[AM05] TaMoSi [Pnma], (100) surface, 13.6 Å film (remark: doubtful: it includes the strain energy of another functional's geometry): E_surf = 3.43 J/m²
[HSE06] scandium indium sulfide (ScInS2) [R-3m, rhombohedral], cadmium-on-indium substitution (Cd_{In}), 1 in 7 (remark: doubtful: it includes the strain energy of another functional's geometry): substitution energy E_sub = 0.85 eV